{"formula": "interstitial H atom near the interface of SiO2 with GaN(1-100)", "case": "distance to interface 1 = 4.6 Å, in a-SiO2, CN(O) = 1 at q = +1, CN(Si) = 1 at q = -1", "xc": "HISS", "remark": "one site in one model; its depth differs with its charge; the same calculation in HSE06 missed its lab check", "effective correlation energy U (charge 0) [eV]": -1.64}
{"formula": "GaN", "sg": "P63mc", "case": "interstitial O at the threading mixed (a+c) dislocation, 1/3⟨11-23⟩ dislocation on (1-100), line parallel to [0001], energetically preferred core among those found, defect–defect distance along the line 10.4 Å", "xc": "HSE06 on r²SCAN geometries", "remark": "the same calculation in r2SCAN missed its lab check in Si; the core shifts or is rebuilt, so it depends on the defects' spacing; may not be converged with the cell's size; the clean core glided as it trapped holes", "binding energy to the dislocation (positive if they attract, Fermi level 1 eV above the valence band) [eV]": 3.91, "binding energy to the dislocation (positive if they attract, Fermi level 2.79 eV above the valence band) [eV]": 4.96}
{"formula": "pristine (0001) facet of Co", "case": "ordered monolayer of the carboxylic acid C12H24O3 (R-COOH → RCOO* + ½ H2, R = 11-hydroxyundecyl), packing density 3.81 molecules/nm², 1 per supercell", "xc": "rev-vdW-DF2", "number of gauche bonds in the tails [per cell]": 0, "mean number of bonds to the surface [per molecule]": 2, "mean bond length from the molecule's O to the surface's Co [Å]": 1.97}
{"formula": "N on O's site with added H near the interface of amorphous Al2O3 on amorphous InGaZnO4", "case": "2.7 Å into the amorphous Al2O3 from interface 1", "xc": "HSE", "remark": "one site in one model; includes a wider rearrangement of the stack; an unsure charge correction; the passivant doesn't stay bonded at the defect; its depth differs with its charge; not checked against measurements", "binding energy (positive if bound) relative to a free H atom (charge +5 before and after) [eV]": 3.90, "binding energy (positive if bound) relative to a free H atom (Fermi level at the VBM of amorphous InGaZnO4) [eV]": 5.01, "binding energy (positive if bound) relative to a free H atom (Fermi level at mid-gap of amorphous InGaZnO4) [eV]": 3.90}
{"formula": "initially bare Cu(111), then modified (added H: 1.5 per nm²)", "case": "recoil ejection of CuH from the surface, kick along the outward normal to the group CuH as a whole with ligands that it shared with its neighbours, which has 9 Cu-Cu and 2 H-Cu bonds to the surface and whose Cu lies 0.96 Å below the highest atom, 0.66 nm² cell at 0 K, one trajectory after a recoil of 4.856 eV", "xc": "r²SCAN molecular dynamics", "rise of the CuH (at 145.28 fs) [Å]": 3.50, "rise of the CuH (at 192.39 fs) [Å]": 4.01}
{"formula": "zinc-blende ZnS", "sg": "F-43m", "case": "chlorine replacing sulfur (ClS)", "xc": "r²SCAN with HSE06 band edges", "remark": "a charge may not be stable; a further charge may be stable; this method missed its lab check", "highest stable charge [e]": 1, "lowest stable charge [e]": -1}
{"formula": "water attack on the SiN_x model cluster Si(OH)3-NHSiH3 in the aqueous phase with rupture of the Si–N bond", "case": "extra explicit H2O: 2, medium: pure water, mechanism: associative", "xc": "ωB97M-V/C-PCM//B3LYP-D4", "remark": "this method missed its lab check; the change with temperature is unreliable; ωB97M-V's Si-N barriers are far below those from measured etch rates", "log10 of the Eyring rate per bond in s⁻¹ (80 °C, in pure water)": -2.9, "log10 of the Eyring rate per bond in s⁻¹ (160 °C, in pure water)": -1.8}
{"formula": "bcc Fe", "sg": "Im-3m", "case": "substitutional chromium dopant (CrFe)", "xc": "RPBE", "local moment on the solute [μB]": -1.9, "change in the total moment from the defect [μB]": -2.5}